Relaxed structures from a DFT study of a Si vacancy near the interface of Al2O3 on Si(001)

They can include metastable forms and reference structures, such as a clean host or a free molecule. Learned potentials proposed many of the starting structures, and made any amorphous part.

A periodic cell (Al54H4O93Si103, charge -4), relaxed in r2SCAN:
254
Lattice="10.8885 0 0 0 10.8885 0 0.0498 0.3116 31.9149" pbc="T T T"
O 1.415 4.198 0.046
O 4.004 7.055 0.115
Si 5.988 10.408 0.519
Si 8.341 2.547 0.559
Si 0.211 5.259 0.567
Si 5.076 5.889 0.574
Si 10.64 0.443 0.719
Si 7.701 8.738 0.682
Si 2.518 3.149 0.753
Si 3.02 8.215 0.754
Si 6.854 1.311 1.857
Si 9.527 4.121 1.902
Si 1.355 6.92 1.852
Si 6.771 6.94 1.887
Si 9.48 9.68 1.891
Si 1.376 1.512 2.001
Si 4.072 4.3 2.021
Si 4.286 9.651 2.031
Si 5.458 2.778 3.185
Si 8.167 5.543 3.199
Si 10.866 8.258 3.2
Si 2.798 0.117 3.263
Si 8.175 0.085 3.364
Si 10.848 2.812 3.357
Si 2.669 5.61 3.357
Si 5.497 8.229 3.423
Si 6.809 4.159 4.585
Si 9.515 6.9 4.624
Si 1.368 9.622 4.589
Si 9.518 1.445 4.73
Si 4.102 1.483 4.664
Si 1.338 4.197 4.709
Si 4.061 6.903 4.735
Si 6.844 9.606 4.762
Si 0.012 0.064 6.025
Si 2.721 2.811 6.038
Si 8.138 2.822 6.035
Si 5.443 5.491 6.011
Si 10.854 5.559 6.041
Si 2.685 8.276 6.034
Si 5.424 0.098 6.053
Si 8.192 8.217 6.07
Si 1.366 1.427 7.398
Si 6.795 1.448 7.419
Si 4.086 4.15 7.401
Si 9.508 4.177 7.399
Si 6.806 6.848 7.401
Si 1.339 6.905 7.412
Si 4.054 9.614 7.403
Si 9.546 9.6 7.41
Si 10.862 2.786 8.746
Si 2.732 5.532 8.748
Si 5.417 2.782 8.79
Si 8.162 5.512 8.795
Si 5.422 8.22 8.754
Si 10.861 8.243 8.801
Si 2.699 10.943 8.787
Si 8.164 10.953 8.771
Si 6.791 4.148 10.145
Si 1.343 4.17 10.087
Si 6.795 9.577 10.131
Si 4.07 1.383 10.153
Si 9.512 1.427 10.155
Si 4.091 6.86 10.165
Si 9.482 6.908 10.183
Si 1.339 9.581 10.176
Si 2.687 2.788 11.429
Si 8.116 2.765 11.511
Si 5.503 5.53 11.538
Si 0.018 5.552 11.475
Si 2.707 8.209 11.517
Si 5.42 10.884 11.518
Si 10.848 10.942 11.533
Si 8.065 8.211 11.581
Si 1.337 1.464 12.834
Si 4.073 4.122 12.752
Si 9.482 4.217 12.77
Si 6.777 1.358 12.899
Si 1.423 6.8 12.917
Si 4.13 9.452 12.902
Si 9.449 9.59 12.911
Si 6.707 6.92 13.086
Si 10.788 2.863 14.102
Si 2.785 10.943 14.057
Si 5.391 2.773 14.171
Si 3.008 5.551 14.226
Si 10.87 8.221 14.194
Si 8.24 5.515 14.294
Si 8.07 10.907 14.371
Si 5.045 7.974 14.745
Si 1.479 4.115 15.293
Si 1.396 9.654 15.401
Si 6.704 4.172 15.539
Si 4.072 1.369 15.583
Si 9.419 1.599 15.57
Si 9.65 6.885 15.743
Si 6.652 9.525 15.798
Si 5.624 6.153 16.229
Si 2.974 8.188 16.337
Si 0.421 0.584 16.47
Si 2.148 2.243 16.552
Si 0.73 5.818 16.657
O 1.95 6.929 16.815
Si 7.854 2.731 17.045
Si 5.579 0.336 17.132
Si 8.022 8.057 17.082
H 4.586 5.917 17.29
O 6.903 6.745 17.407
O 6.919 1.359 17.56
O 3.718 8.685 17.696
H 0.141 0.329 17.918
O 2.244 2.379 18.233
O 0.642 5.161 18.18
O 8.193 3.387 18.467
O 8.516 8.673 18.506
O 5.196 0.318 18.791
Al 6.43 6.208 19.089
Al 1.202 3.657 19.211
Al 1.672 0.883 19.268
O 1.599 10.053 19.29
Al 7.006 0.89 19.427
Al 3.807 8.274 19.369
O 5.497 7.601 19.535
O 8.784 0.641 19.63
O 2.638 4.7 19.599
O 5.622 4.747 19.618
O 0.407 2.097 19.703
Al 1.234 6.08 19.718
O 7.991 5.712 19.759
O 2.301 7.506 19.923
Al 8.661 9.679 19.98
Al 7.513 3.882 20.109
O 10.753 7.236 20.112
O 6.58 2.304 20.337
Al 0.922 8.809 20.332
O 6.917 10.178 20.409
O 2.965 1.043 20.505
Al 4.109 4.524 20.486
O 0.381 4.69 20.534
Al 4.479 11.005 20.459
Al 9.85 1.676 20.602
Al 9.127 6.725 20.645
O 4.337 9.304 20.736
O 10.235 9.679 20.791
Al 6.113 8.527 21.03
O 9.063 3.212 21.112
O 8.143 8.182 21.136
O 4.23 3.117 21.557
O 6.152 6.773 21.842
O 3.506 5.552 21.945
O 5.201 0.756 21.975
Al 2.953 1.935 22.024
O 6.922 4.119 22.014
O 10.605 0.992 22.061
Al 5.885 2.522 22.056
Al 10.436 4.532 22.054
O 1.43 9.232 22.103
O 9.103 5.764 22.166
O 1.637 3.133 22.33
Al 10.702 10.077 22.506
Al 4.708 6.532 22.741
O 6.277 9.174 22.799
O 7.393 1.72 22.897
Al 8.358 3.185 22.903
Al 2.24 4.697 22.875
Al 8.25 8.497 22.929
Al 6.707 10.96 22.902
O 0.773 5.658 22.986
Al 7.226 5.669 23.017
O 10.042 8.345 23.184
O 2.23 0.942 23.294
O 4.008 7.997 23.313
O 8.415 10.278 23.279
Al 0.53 1.959 23.395
O 10.127 3.275 23.358
Al 2.459 8.8 23.417
Al 0.059 7.015 23.917
O 5.286 2.756 23.956
O 5.516 5.609 23.986
O 7.733 7.174 23.986
O 7.984 4.401 24.246
Al 5.025 9.212 24.282
O 10.871 10.769 24.264
O 3.01 4.192 24.375
O 5.758 10.869 24.519
O 1.496 7.859 24.575
Al 4.764 4.247 24.677
O 3.198 9.796 24.744
Al 9.227 10.507 24.851
Al 2.077 0.473 25.043
Al 5.05 1.449 25.079
O 1.038 2.137 25.215
O 10.287 6.172 25.324
Al 8.889 5.094 25.549
O 3.417 1.608 25.68
Al 7.434 7.704 25.656
O 5.742 8.316 25.659
O 8.586 9.081 25.711
Al 2.33 3.209 25.807
O 8.6 0.648 26.177
Al 2.025 8.483 26.19
O 7.749 6.113 26.446
O 4.491 4.362 26.462
O 1.865 4.948 26.503
O 1.444 10.258 26.466
O 5.87 2.036 26.552
O 9.884 4.241 26.781
O 3.489 7.46 26.764
Al 0.3 5.761 26.89
Al 7.366 1.397 27.147
Al 3.395 5.722 27.052
O 0.814 7.545 27.164
Al 5.203 8.127 27.419
Al 8.245 9.778 27.369
O 2.738 2.924 27.733
Al 4.725 2.888 27.67
O 7.282 8.303 27.685
Al 0.433 10.862 27.797
Al 9.693 2.992 27.972
O 9.944 9.736 27.97
O 7.974 2.677 28.146
Al 7.636 6.599 28.175
O 7.061 10.917 28.197
O 10.628 1.53 28.329
O 5.674 6.563 28.273
O 4.708 9.454 28.364
O 9.46 6.892 28.526
Al 10.66 8.142 28.475
O 0.54 5.246 28.657
O 4.437 1.378 28.769
O 3.329 5.298 28.835
O 5.616 3.802 28.934
Al 1.918 4.209 28.905
Al 2.706 1.567 28.957
O 1.825 10.954 28.968
Al 5.464 10.777 29.133
O 7.97 5.24 29.297
Al 5.013 5.418 29.432
Al 7.299 3.646 29.527
O 9.921 3.538 29.648
Al 9.834 5.415 29.623
O 1.638 2.706 29.888
O 0.588 8.614 29.86
Al 10.836 2.089 30.216
Al 1.406 9.962 30.428
O 5.695 10.908 30.847
O 0.399 0.443 31.048
O 7.536 3.137 31.131
O 5.508 5.542 31.054
O 10.315 6 31.171
H 8.147 8.642 31.207
O 2.639 9.564 31.504
H 3.371 2.835 31.573
O 9.772 1.996 31.81

A periodic cell (Al54H4O93Si103, charge -4), relaxed in r2SCAN:
254
Lattice="10.8885 0 0 0 10.8885 0 0.0498 0.3116 31.9149" pbc="T T T"
O 1.433 4.222 0.008
O 4.021 7.056 0.104
Si 5.994 10.411 0.52
Si 8.354 2.546 0.568
Si 0.221 5.272 0.553
Si 5.096 5.895 0.571
Si 10.664 0.429 0.723
Si 2.532 3.174 0.736
Si 3.033 8.22 0.733
Si 7.716 8.75 0.673
Si 1.363 6.941 1.838
Si 6.852 1.319 1.86
Si 9.542 4.132 1.895
Si 6.787 6.953 1.883
Si 9.484 9.689 1.901
Si 1.394 1.534 1.987
Si 4.083 4.315 2.018
Si 4.287 9.656 2.025
Si 5.475 2.799 3.194
Si 8.182 5.556 3.204
Si 10.887 8.283 3.206
Si 2.808 0.134 3.258
Si 8.173 0.098 3.374
Si 10.864 2.826 3.358
Si 2.683 5.636 3.352
Si 5.509 8.242 3.423
Si 6.822 4.178 4.597
Si 9.527 6.928 4.622
Si 1.375 9.656 4.595
Si 4.112 1.505 4.659
Si 9.52 1.466 4.73
Si 1.355 4.222 4.696
Si 4.075 6.923 4.741
Si 6.842 9.627 4.768
Si 10.891 0.088 6.036
Si 2.732 2.842 6.033
Si 5.453 5.502 6.029
Si 10.88 5.589 6.03
Si 2.719 8.329 6.028
Si 5.441 0.129 6.061
Si 8.144 2.838 6.05
Si 8.202 8.251 6.07
Si 1.369 1.463 7.386
Si 4.104 4.143 7.434
Si 9.527 4.208 7.384
Si 6.802 6.896 7.4
Si 1.372 6.953 7.383
Si 4.071 9.665 7.429
Si 9.517 9.651 7.433
Si 6.798 1.474 7.454
Si 10.872 2.823 8.742
Si 2.76 5.586 8.734
Si 2.72 0.137 8.791
Si 8.174 5.549 8.762
Si 0.032 8.317 8.757
Si 5.463 8.288 8.775
Si 8.102 10.959 8.847
Si 5.396 2.754 8.866
Si 9.511 1.467 10.147
Si 1.37 4.226 10.055
Si 6.815 4.177 10.124
Si 9.556 6.95 10.079
Si 4.077 6.962 10.145
Si 1.402 9.628 10.158
Si 4.096 1.312 10.293
Si 6.668 9.659 10.302
Si 2.733 2.861 11.385
Si 0.041 5.612 11.408
Si 8.215 8.306 11.444
Si 0.04 0.145 11.501
Si 8.088 2.766 11.514
Si 5.544 5.63 11.464
Si 2.932 8.492 11.548
Si 4.98 10.513 12.061
Si 4.177 4.179 12.7
Si 9.499 4.265 12.706
Si 1.447 7.006 12.703
Si 6.697 1.32 12.842
Si 1.427 1.55 12.829
Si 6.928 6.991 12.887
Si 9.524 9.687 12.86
Si 3.122 0.165 13.765
Si 5.597 8.684 13.855
Si 2.881 5.609 13.964
Si 10.861 2.982 14.052
Si 0.061 8.312 14.127
Si 5.51 2.876 14.159
Si 8.306 5.593 14.235
Si 8.181 0.178 14.296
Si 4.271 7.153 15.083
Si 1.637 9.744 15.15
Si 1.509 4.245 15.308
Si 4.152 1.488 15.508
Si 9.568 1.667 15.533
Si 6.851 4.231 15.543
Si 9.652 6.988 15.668
Si 6.818 9.666 15.695
Si 0.63 0.633 16.277
Si 2.249 2.335 16.496
Si 2.761 8.202 16.497
Si 5.705 6.009 16.552
Si 0.599 5.866 16.693
Si 5.635 0.429 17.027
Si 7.997 2.747 17.024
Si 8 8.113 17.029
O 1.668 7.076 17.085
O 6.874 6.913 17.36
O 6.993 1.407 17.513
H 4.791 5.551 17.634
H 0.384 0.302 17.735
O 3.611 8.779 17.754
O 2.196 2.418 18.19
O 0.505 5.119 18.179
O 8.534 8.729 18.443
O 8.315 3.342 18.488
O 5.237 0.385 18.717
Al 1.617 0.876 19.167
Al 1.1 3.647 19.169
O 1.533 10.046 19.321
Al 7.027 0.91 19.356
Al 3.718 8.321 19.399
O 8.792 0.619 19.599
O 2.531 4.688 19.592
O 5.418 7.653 19.598
O 0.361 2.076 19.651
Al 1.183 6.065 19.703
O 5.471 4.707 19.787
O 7.948 5.631 19.846
Al 6.286 6.195 19.931
Al 8.656 9.658 19.929
O 2.265 7.493 19.988
Al 7.628 3.793 20.105
O 10.716 7.222 20.105
O 6.595 2.299 20.315
Al 0.874 8.79 20.345
Al 4.446 0.24 20.358
O 2.904 1.093 20.437
O 6.925 10.201 20.362
Al 3.949 4.442 20.532
O 0.297 4.687 20.537
Al 9.852 1.626 20.588
Al 9.135 6.66 20.674
O 4.277 9.436 20.68
O 10.181 9.637 20.812
Al 6.01 8.745 20.949
O 8.093 8.12 21.091
O 9.082 3.153 21.153
O 4.151 3.058 21.613
O 6.132 6.604 21.742
O 5.207 0.75 21.911
O 10.612 0.953 22.032
Al 2.83 1.904 22.004
Al 5.862 2.507 22.041
O 6.94 4.059 22.045
O 3.435 5.506 21.976
Al 10.44 4.448 22.092
O 1.387 9.214 22.117
O 9.1 5.714 22.215
O 1.54 3.113 22.353
Al 10.662 10.054 22.503
Al 4.681 6.475 22.71
O 6.205 9.14 22.729
O 7.374 1.672 22.898
Al 8.338 3.123 22.944
Al 2.195 4.647 22.93
Al 8.223 8.448 22.875
Al 6.666 10.935 22.866
O 0.738 5.607 23.029
Al 7.238 5.586 23.057
O 10.008 8.313 23.187
O 8.347 10.219 23.248
O 2.195 0.903 23.305
O 3.993 7.958 23.253
O 10.085 3.196 23.425
Al 2.439 8.76 23.4
Al 0.454 1.849 23.467
Al 10.915 6.984 23.926
O 7.659 7.155 23.943
O 5.308 2.741 23.965
O 5.498 5.583 23.965
O 10.763 10.82 24.236
O 7.963 4.356 24.288
Al 4.992 9.182 24.258
O 3.004 4.13 24.392
O 5.733 10.837 24.48
O 1.478 7.831 24.567
Al 4.758 4.22 24.685
O 3.204 9.757 24.714
Al 9.142 10.488 24.824
Al 2.138 0.456 25.065
Al 5.079 1.431 25.079
O 1.053 2.079 25.261
O 10.259 6.156 25.34
Al 8.881 5.058 25.577
Al 7.405 7.677 25.633
O 5.716 8.291 25.634
O 3.447 1.58 25.691
O 8.554 9.05 25.689
Al 2.325 3.182 25.838
O 8.544 0.612 26.168
Al 2.01 8.446 26.186
O 7.726 6.093 26.431
O 1.441 10.229 26.431
O 4.488 4.346 26.467
O 1.857 4.936 26.49
O 5.874 2.018 26.561
O 9.882 4.216 26.795
O 3.477 7.437 26.756
Al 0.294 5.74 26.9
Al 3.383 5.699 27.062
Al 7.357 1.377 27.177
O 0.805 7.523 27.161
Al 5.193 8.109 27.409
Al 8.226 9.757 27.352
O 2.731 2.913 27.741
Al 4.722 2.869 27.679
O 7.258 8.283 27.664
Al 0.425 10.847 27.769
O 9.934 9.717 27.931
Al 9.69 2.972 27.99
O 7.97 2.66 28.162
Al 7.623 6.581 28.164
O 7.055 10.89 28.211
O 10.614 1.505 28.325
O 5.66 6.543 28.263
O 4.697 9.441 28.346
O 9.45 6.872 28.504
Al 10.643 8.13 28.463
O 0.541 5.231 28.662
O 4.429 1.358 28.767
O 3.322 5.282 28.845
O 5.608 3.787 28.941
O 1.815 10.933 28.938
Al 2.697 1.545 28.957
Al 1.912 4.197 28.956
Al 5.452 10.753 29.139
O 7.967 5.223 29.284
Al 5.008 5.407 29.438
Al 7.289 3.636 29.54
Al 9.828 5.404 29.624
O 9.928 3.524 29.657
O 0.569 8.608 29.844
O 1.633 2.675 29.896
Al 10.83 2.066 30.228
Al 1.401 9.946 30.412
O 5.688 10.897 30.847
O 0.402 0.426 31.039
O 5.529 5.544 31.049
O 7.549 3.131 31.137
O 10.312 6.008 31.16
H 8.163 8.659 31.195
H 3.392 2.873 31.549
O 2.656 9.551 31.461
O 9.781 1.982 31.82

A periodic cell (Al54H4O93Si103, charge -4), relaxed in r2SCAN:
254
Lattice="10.8885 0 0 0 10.8885 0 0.0498 0.3116 31.9149" pbc="T T T"
O 1.407 4.204 0.056
O 3.998 7.055 0.12
Si 5.983 10.408 0.514
Si 8.337 2.554 0.56
Si 0.204 5.268 0.565
Si 5.076 5.891 0.566
Si 10.656 0.436 0.712
Si 7.702 8.742 0.676
Si 2.515 3.158 0.753
Si 3.015 8.22 0.751
Si 6.84 1.316 1.857
Si 9.52 4.134 1.905
Si 1.347 6.936 1.85
Si 6.769 6.947 1.884
Si 9.471 9.687 1.9
Si 1.379 1.524 2.008
Si 4.072 4.31 2.021
Si 4.281 9.655 2.029
Si 5.468 2.797 3.199
Si 8.161 5.554 3.214
Si 10.876 8.284 3.215
Si 2.798 0.122 3.27
Si 8.163 0.1 3.377
Si 10.843 2.825 3.37
Si 2.672 5.63 3.358
Si 5.498 8.239 3.427
Si 6.808 4.174 4.605
Si 9.512 6.926 4.624
Si 1.367 9.648 4.605
Si 4.104 1.498 4.66
Si 9.507 1.461 4.74
Si 1.343 4.217 4.699
Si 4.064 6.921 4.743
Si 6.836 9.621 4.767
Si 10.885 0.081 6.039
Si 2.721 2.836 6.036
Si 5.439 5.501 6.032
Si 10.869 5.583 6.033
Si 2.708 8.32 6.037
Si 5.434 0.12 6.063
Si 8.129 2.833 6.057
Si 8.192 8.247 6.078
Si 1.361 1.453 7.392
Si 4.094 4.141 7.434
Si 9.514 4.202 7.388
Si 1.361 6.944 7.393
Si 6.788 6.891 7.407
Si 9.514 9.645 7.435
Si 4.063 9.654 7.435
Si 6.787 1.466 7.46
Si 10.859 2.813 8.745
Si 2.75 5.576 8.742
Si 2.71 0.126 8.797
Si 8.16 5.54 8.767
Si 0.022 8.309 8.767
Si 5.454 8.28 8.785
Si 8.096 10.946 8.844
Si 5.381 2.749 8.863
Si 9.501 1.452 10.149
Si 1.355 4.214 10.057
Si 6.805 4.159 10.128
Si 9.54 6.94 10.084
Si 4.064 6.953 10.156
Si 1.396 9.615 10.171
Si 4.09 1.308 10.288
Si 6.664 9.658 10.301
Si 2.706 2.835 11.381
Si 0.025 5.599 11.406
Si 8.196 8.293 11.45
Si 0.024 0.126 11.509
Si 8.074 2.743 11.522
Si 5.528 5.607 11.467
Si 2.924 8.481 11.572
Si 4.954 10.493 12.039
Si 4.152 4.15 12.689
Si 9.499 4.238 12.703
Si 1.421 6.987 12.707
Si 6.68 1.272 12.824
Si 1.414 1.521 12.84
Si 6.911 6.969 12.889
Si 9.509 9.662 12.873
Si 3.089 11.003 13.773
Si 5.574 8.651 13.857
Si 2.842 5.566 13.956
Si 5.466 2.815 14.128
Si 10.845 2.95 14.06
Si 0.042 8.285 14.147
Si 8.295 5.566 14.22
Si 8.161 0.146 14.305
Si 4.199 7.148 15.057
Si 1.598 9.728 15.189
Si 1.498 4.2 15.324
Si 4.135 1.432 15.514
Si 9.541 1.648 15.544
Si 6.835 4.164 15.475
Si 9.643 6.936 15.681
Si 6.793 9.622 15.707
Si 0.587 0.61 16.324
Si 5.66 5.948 16.397
Si 2.243 2.287 16.521
Si 2.73 8.184 16.532
Si 0.595 5.817 16.718
Si 7.949 2.731 17.026
Si 8.021 8.104 17.034
Si 5.626 0.384 17.053
O 1.648 7.043 17.107
O 6.861 6.809 17.368
O 6.976 1.377 17.517
H 4.869 5.539 17.61
H 0.325 0.285 17.771
O 3.621 8.727 17.769
O 2.246 2.378 18.214
O 0.525 5.07 18.198
O 8.202 3.398 18.461
O 8.48 8.68 18.488
O 5.245 0.319 18.728
Al 6.384 6.196 19.072
Al 1.67 0.861 19.23
Al 1.202 3.634 19.204
O 1.543 10.036 19.303
Al 7.019 0.897 19.384
Al 3.773 8.271 19.421
O 2.645 4.717 19.524
O 5.459 7.587 19.537
O 8.789 0.63 19.607
O 0.408 2.074 19.683
O 5.633 4.726 19.679
O 7.963 5.721 19.717
Al 1.22 6.069 19.689
O 2.281 7.492 19.986
Al 8.642 9.677 19.971
Al 7.494 3.884 20.097
O 10.724 7.214 20.076
O 6.581 2.29 20.32
Al 0.887 8.787 20.343
O 6.902 10.192 20.412
Al 4.52 11.011 20.41
O 2.984 1.022 20.457
Al 4.083 4.509 20.475
Al 9.85 1.668 20.587
O 0.442 4.673 20.569
Al 9.095 6.726 20.615
O 4.343 9.321 20.739
O 10.2 9.652 20.804
Al 6.103 8.518 21.027
O 9.062 3.211 21.094
O 8.112 8.177 21.12
O 4.22 3.1 21.535
O 6.137 6.764 21.838
O 3.485 5.53 21.934
O 5.184 0.759 21.963
Al 2.971 1.884 22.002
Al 5.879 2.516 22.038
O 6.922 4.105 22.01
Al 10.416 4.537 22.041
O 10.592 0.979 22.053
O 9.081 5.76 22.133
O 1.403 9.215 22.107
O 1.658 3.091 22.327
Al 10.681 10.065 22.508
Al 4.688 6.515 22.727
O 6.269 9.164 22.793
O 7.386 1.71 22.884
Al 8.355 3.173 22.89
Al 2.218 4.673 22.862
Al 8.237 8.484 22.919
Al 6.696 10.951 22.883
O 0.753 5.638 22.999
Al 7.212 5.658 23.007
O 10.024 8.324 23.183
O 2.228 0.899 23.274
O 10.126 3.268 23.337
O 3.995 7.987 23.297
O 8.407 10.265 23.272
Al 0.534 1.954 23.367
Al 2.444 8.787 23.411
O 5.274 2.749 23.944
Al 0.049 7.005 23.92
O 5.502 5.598 23.975
O 7.72 7.161 23.978
O 7.984 4.394 24.235
Al 5.015 9.199 24.271
O 10.861 10.744 24.263
O 2.993 4.192 24.373
O 5.742 10.859 24.503
O 1.487 7.843 24.572
Al 4.749 4.237 24.666
O 3.185 9.77 24.752
Al 9.216 10.494 24.846
Al 2.061 0.455 25.027
Al 5.039 1.44 25.065
O 1.03 2.123 25.19
O 10.275 6.166 25.329
Al 8.879 5.084 25.545
Al 7.423 7.692 25.645
O 3.405 1.595 25.662
O 5.733 8.307 25.652
O 8.573 9.069 25.708
Al 2.32 3.191 25.791
O 8.591 0.637 26.172
Al 2.023 8.479 26.18
O 7.738 6.104 26.44
O 5.86 2.024 26.542
O 4.486 4.352 26.454
O 1.854 4.928 26.517
O 1.434 10.252 26.463
O 9.871 4.23 26.779
O 3.483 7.45 26.757
Al 0.289 5.757 26.889
Al 3.391 5.712 27.041
Al 7.356 1.387 27.14
O 0.811 7.538 27.162
Al 5.196 8.118 27.413
Al 8.234 9.767 27.365
O 2.734 2.906 27.718
Al 4.72 2.879 27.662
O 7.269 8.295 27.684
Al 0.422 10.857 27.79
Al 9.68 2.984 27.973
O 9.934 9.73 27.966
O 7.962 2.664 28.146
Al 7.627 6.592 28.168
O 7.052 10.908 28.191
O 10.621 1.525 28.329
O 5.666 6.553 28.266
O 4.698 9.442 28.363
O 9.45 6.888 28.523
Al 10.653 8.136 28.469
O 0.525 5.238 28.656
O 4.432 1.369 28.765
O 3.322 5.287 28.824
Al 2.7 1.56 28.95
O 5.607 3.793 28.931
Al 1.909 4.201 28.87
O 1.816 10.95 28.962
Al 5.456 10.767 29.127
O 7.964 5.231 29.291
Al 5.003 5.41 29.424
Al 7.29 3.639 29.524
Al 9.825 5.411 29.621
O 9.908 3.528 29.654
O 1.635 2.708 29.877
O 0.579 8.609 29.857
Al 10.836 2.09 30.214
Al 1.402 9.955 30.417
O 5.691 10.902 30.842
O 0.397 0.442 31.043
O 5.502 5.545 31.045
O 7.534 3.137 31.132
O 10.304 5.999 31.169
H 8.154 8.654 31.2
O 2.629 9.569 31.503
H 3.364 2.838 31.573
O 9.774 1.992 31.838
